Simulation summary

Within r²SCAN+rVV10, boron in an interstitial position in orthorhombic Sb2Se3 [#62] is found to have a Bader charge of the B atom (defect charge +3) of 0.81 e, a Bader charge of the B atom (defect charge +1) of 0.51 e and a Bader charge of the B atom (defect charge -1) of 0.51 e.

Within r2SCAN, B on Se's site in MgZn7Se8 [F-43m] (an ordered alloy, on the 16e site with 4 Zn neighbours at a mean 2.47 Å) is found to have a Bader charge of the B atom (defect charge +3) of 0.46 e, a Bader charge of the B atom (defect charge 0) of -0.41 e and a Bader charge of the B atom (defect charge -2) of -0.67 e.